monoclinic Co<sub>2</sub>CrVO<sub>8</sub> in Cm was studied in r²SCAN+U, where its average volume per atom equals 11.3 Å³ per atom.